formula & space group & system & theory & result \\
\hline
erbium aluminate (ErAlO$_3$) & Pnma & - & a photovoltaic cell's simulation (drift-diffusion, with HSE06's gap and AMSET on r²SCAN's bands) & PCE under a 450 nm laser 0.00 % \\
ZnGaAsS & Pmn21 & light: 450, lifetime: 1, gap: HSE06, bands: semilocal & a photovoltaic cell's simulation (drift-diffusion, with HSE06's gap and AMSET on r²SCAN's bands) & PCE under a 450 nm laser 47.9 %; open-circuit photovoltage under laser excitation at 450 nm 1.56 V; J$_{sc}$/P$_{in}$ (450 nm laser) 350 mA/W; fill factor (FF) under a 450 nm laser 88 % \\